First-principles data

With DFT-PBEsol, we obtain for BNi3 (031) (Pnma, No. 62) (spin-unpolarized) a γ_surf of 2.6 J/m2.